V₂Pd₂C in R3̄m by DFT-r2SCAN => real part of the dielectric function at 633 nm 1.7, imaginary permittivity ε″ at 633 nm 33